DFT results

CsK2ScV2O8 (P-3m1); PBE; average electron effective mass: 1.30 m0
Ba2CaPbTi4O12 (I4/mmm, No. 139); PBEsol (remark: doubtful); average electron effective mass: 0.58 m0